Simulation summary

| Crystal | Case | Functional | Remark | Zinc 2p3/2 core-electron binding energy shift (ΔCEBE) from the same level in the substrate [eV] |
|---|---|---|---|---|
| hydroxylated wurtzite ZnO(0001) (5.6 bridging OH/nm²) | surface Zn atom (bonded to 3 O, and to O of the adsorbate; 1.4 Å below the adsorbate-free surface's top heavy atom) beside the adsorbed product of the step O-InEt2* + H2O → O-InEt(OH)* + C2H6 (earlier: InEt3 binds at O-H and loses Et as C2H6), coverage = 0.92/nm2 | PBEsol ΔSCF on r2SCAN+rVV10 geometries | its lab check passed, but had no case like this; the slab has an unscreened polarization field; the slab's own field lowers the top's lines by roughly 0.2 eV against the substrate's; the product may have lower forms | -0.12 |